Calculated properties

According to r2SCAN+rVV10, Cu2CdSnTe3Se (space group Cm) has a formation energy from the elements of -0.28 eV atom⁻¹.

At the DFT (r2SCAN) level, NaTl-type LiCd (space group Fd-3m) shows a mean atomic volume of 18.5 Å³ per atom.

According to DFT (r2SCAN), Cr3BO6 (space group Pnma) (remark: the magnetic order is undecided) has a maximum on-site magnetic moment of 2.31 Bohr magnetons, a volume magnetization μ<sub>0M</sub> of 0.00 T and an energy gain of the FM state over the most stable alternative spin configuration of -36 meV per magnetic atom.

At the DFT (PBEsol) level, PtSSb (space group P2<sub>1</sub>3) (compare: mixture) shows a GGA-PBEsol atomic volume of 19.65 Å³ per atom and a PBEsol formation energy of -0.447 eV atom⁻¹.

At the HSE06, on the structure from r2SCAN+U, of the electrons alone, at long wavelengths level, FeSbO4 (space group Cmmm) shows a refractive index n of 2.158 and an optical anisotropy Δn of 0.191.

At the r2SCAN+rVV10 level, bismuth arsenide (BiAs) (space group R3m) shows a formation energy from the elements of -0.05 eV atom⁻¹.

According to r2SCAN+DMFT at 600 K with a fixed double counting, the Ni-Mn-Ga compound Ni<sub>2</sub>MnGa (space group Fm-3m) has a change in resistivity ρ on lowering the assumed scattering rate from Γ to Γ/10 of 38 %, a DMFT-calculated S²/ρ in the PM phase at 600 K of 0.4 μW/(cm K²) and an electronic contribution to the thermal conductivity of the paramagnetic phase at 600 K (DMFT) of 17.7 W/m·K.

At the r2SCAN+D4 level, As<sub>2</sub>Te<sub>4</sub>Zr<sub>5</sub> (space group R-3m) shows a net spin moment of 0.00 μB/atom.

According to DFT (r2SCAN), La4N3F (space group Pm-3m) (spin-orbit: if heavy) has a ρ<sub>ph</sub>(300 K) along the best-conducting direction (r2SCAN, SOC-corrected where applicable) of 39.57 micro-ohm cm, a r2SCAN electrical resistivity anisotropy ratio (max/min, including any SOC correction) of 1.00, a phonon contribution to the resistivity at 77 K from Ziman's formula with the r2SCAN functional and any spin-orbit coupling (SOC) correction of 4.50 micro-ohm cm, a r2SCAN phonon-limited temperature coefficient of resistivity α at room temperature with any correction for spin-orbit coupling of 0.387 % per K, a Drude momentum relaxation time of electrons at room temperature in r2SCAN, with any spin-orbit coupling correction included of 6.2 fs and a plasma frequency ω<sub>p</sub> (r²SCAN, with any spin-orbit correction) of 4.46 eV.

At the DFT (r2SCAN) level, HfGa4C4 (space group P-3m1) shows a net spin moment of 0.00 μB/atom.

According to DFT (r2SCAN), Cd<sub>2</sub>GeP<sub>4</sub>Si (space group I-4) (temperature: 300) has a lattice contribution to the thermal conductivity at room temperature, maximized over direction (Boltzmann equation, r2SCAN functional) of 13.10 W/m·K, a direction-averaged phonon thermal conductivity of the isotopically pure crystal at room temperature from the Boltzmann transport equation with r2SCAN of 13.10 W/m·K, a four-phonon scattering fraction for heat-carrying modes at room temperature from the Boltzmann transport equation with r2SCAN of 10.8 %, a phonon MFP at 50% of cumulative κ<sub>L</sub> at room temperature from the Boltzmann transport equation with r2SCAN of 472.6 nm, an aa component of the lattice thermal conductivity tensor at room temperature (BTE with r2SCAN force constants) of 13.10 W/m·K and a lattice thermal conductivity along the b axis at room temperature (BTE, r2SCAN) of 13.10 W/m·K.

According to DFT (r2SCAN), the (112) surface of tantalum iron germanide (TaFeGe) (space group Pnma) has an E<sub>vac</sub> − E<sub>F</sub> of 4.53 eV.

At the linear response in r2SCAN level, D019 AlTi<sub>3</sub> shows a λ of 0.22.

At the DFT (r2SCAN) level, strontium tungsten nitride (SrWN<sub>3</sub>) (space group P1) shows a formation energy from the elements of -0.82 eV atom⁻¹.

At the DFT (r2SCAN) level, Mn<sub>2</sub>Ta Laves phase shows a maximum on-site magnetic moment of 2.76 Bohr magnetons, a volume magnetization μ<sub>0M</sub> of 0.00 T, a magnitude of the spin polarisation of the Fermi-level density of states of 0.00 % and an energy gain of the FM state over the most stable alternative spin configuration of -90 meV per magnetic atom.

According to DFT (r2SCAN), the Fe-Co-Ga compound Fe<sub>2</sub>Co<sub>3</sub>Ga (space group P-3m1) has a shear modulus of elasticity of 112 GPa and an elastic modulus (E) of 286 GPa.

According to r2SCAN+rVV10, SSe<sub>2</sub>Y<sub>3</sub> (space group Immm) has a net spin moment of 0.00 μB/atom.

At the r2SCAN+rVV10 level, orthorhombic F<sub>6</sub>Te shows a shear modulus of elasticity of 9 GPa and an elastic modulus (E) of 23 GPa.

According to r2SCAN+rVV10, copper zirconium telluride (Cu<sub>2</sub>ZrTe<sub>3</sub>) (space group C2/m) (remark: only rough, in a semimetal) has a middle principal plasma frequency normalised by the highest of 0.40.

According to hybrid DFT (HSE06), SSe<sub>2</sub>Zn<sub>3</sub> (space group Cc) has a calculated direct band gap of 2.68 eV and a calculated band gap including spin-orbit coupling of 2.58 eV.

According to DFT (r2SCAN), zinc beryllium oxide (ZnBeO<sub>2</sub>) (space group I-42d) has an aa component of the lattice thermal conductivity tensor at room temperature (BTE with r2SCAN force constants) of 28.16 W/m·K, a lattice thermal conductivity along the b axis at room temperature (BTE, r2SCAN) of 28.16 W/m·K, a lattice contribution to the c-axis thermal conductivity at room temperature from Boltzmann transport theory at the r2SCAN level of 23.44 W/m·K, a phonon MFP at 50% of cumulative κ<sub>L</sub> at room temperature from the Boltzmann transport equation with r2SCAN of 154.5 nm, a direction-averaged phonon thermal conductivity of the isotopically pure crystal at room temperature from the Boltzmann transport equation with r2SCAN of 28.13 W/m·K and a four-phonon scattering fraction for heat-carrying modes at room temperature from the Boltzmann transport equation with r2SCAN of 4.4 %.

At the r2SCAN+U level, sodium nickel oxide (Na<sub>2</sub>Ni<sub>3</sub>O<sub>5</sub>) (space group P-1) shows a maximum on-site magnetic moment of 1.67 Bohr magnetons, a volume magnetization μ<sub>0M</sub> of 0.00 T and an energy gain of the FM state over the most stable alternative spin configuration of -42 meV per magnetic atom.

At the DFT (r2SCAN) level, FO<sub>2</sub>Sb(021) (space group Cc) (remark: may be polar) shows a γ<sub>surf</sub> of 1.07 J m⁻².

At the DFT (r2SCAN) level, YRhGe2 (space group Cmcm) shows a photon-energy span of the hyperbolic band of 0.00 eV, a CIELAB chroma C*<sub>ab</sub> of 8, a L* colour parameter of 75, an a* of 1, a b* value of 8 and a smallest eigenvalue of the plasma frequency tensor of 3.09 eV.

According to r2SCAN, from the Fermi surface, the Ta-Ni-Pt compound TaNiPt<sub>2</sub> (space group I4/mmm) has an average unscreened plasma frequency of 4.57 eV.

At the HSE06, on the structure from r2SCAN, of the electrons alone, at long wavelengths level, TiSn2O6 (space group P42/mnm) shows a HSE06-calculated refractive-index anisotropy Δn of 0.125 and an index of refraction calculated with HSE06 of 2.121.

According to DFT (r2SCAN), the Co-Nb-Ga compound Co<sub>2</sub>NbGa (space group F-43m) has a bulk modulus B<sub>0</sub> of 169 GPa.

According to DFT (r2SCAN), the (010) surface of Y4Al4O11 (space group P1) has a γ<sub>surf</sub> of 1.59 J m⁻².

At the r2SCAN+rVV10, with independent particles level, vanadium rhodium silicide (V<sub>6</sub>RhSi) (space group Pm-3) (gap: HSE06) shows a thickness needed to block 193 nm light to OD 3 of 45 nm, an index of refraction of the film at 193 nm of 1.33 and an imaginary part of the film's refractive index at 193 nm of 2.43.

According to r2SCAN+rVV10, CuSnIrS4 (space group Imma) has a formation energy from the elements of -0.56 eV atom⁻¹.

According to DFT (r2SCAN), Cd<sub>2</sub>P<sub>3</sub>SbSn<sub>2</sub> (space group C2) has a formation energy from the elements of -0.13 eV atom⁻¹.

According to phonons alone in r2SCAN, at 300 K, the Ti-Mo-In compound Ti<sub>2</sub>MoIn (space group Fm-3m) (spin-orbit: if heavy) has a phonon contribution to the electrical resistivity at room temperature at the r2SCAN level, with any spin-orbit coupling (SOC) correction included of 29.65 micro-ohm cm and a conduction-electron mean free path at room temperature calculated with r2SCAN plus any correction for spin-orbit interaction of 5.1 nm.